Simulation summary

With DFT (LDA), we obtain for SnGe2Si4 (R3m) a computed HOMO-LUMO energy gap ΔEHL of 0.148 eV.
With SG4, we obtain for Cs2InBr3Cl2 (Cm) a formation enthalpy of -1.5 eV per atom.
With r2SCAN+rVV10, we obtain for Y2ScIn3Se6 (C2/m) a directional harmonic mean hole mass ⟨1/mh*⟩⁻¹ of 0.227 m_0.
With DFT (LDA), we obtain for a (0 0 1)-oriented AuZn surface (P213) (film thickness 10.0 Å) (remark: doubtful: it includes the strain energy of another functional's geometry) an E_surf of 1.1 J m⁻².
With r2SCAN+D3(BJ), we obtain for InClBr2 (P1) a V/N of 30 Å³/atom.
With DFT-HSE06, we obtain for Ti2GeN (R-3m) a DOS near EF (about ±0.4 eV) of 0.487 states/eV per atom.
With DFT-r2SCAN, we obtain for a (0 1 0)-oriented La3Al2Sn2 surface (Immm) (film thickness 4.6 Å) a work function Φ of 3.2 eV.
Calculations on a neutral Au-on-Si antisite in YAu2Al4Si (P4/nmm) (32-atom cell, from the pure elements) with DFT-PBEsol yield an E_form of -0.3 eV.
Calculations on the (110) surface of Nb8In (I4/mmm) (6.9 Å film) with rMS-RPBEl yield a work function Φ of 4.4 eV.
Calculations on SrLa3Rh8 (R3m) with HISS yield a DOS near EF (about ±0.4 eV) of 0.450 states/eV per atom.
With DFT-r2SCAN, we obtain for MgCrO3 (R-3) a DOS near EF (about ±0.2 eV) of 0.459 states/eV per atom, a spin polarization near the Fermi level of 100 % and a maximum site-projected spin moment of 1.886 μ_B.
With DFT-HSE06, we obtain for a (1 0 0)-oriented KNa2VSe4 surface (I-42m) (film thickness 7.5 Å) an electron affinity of 3.9 eV.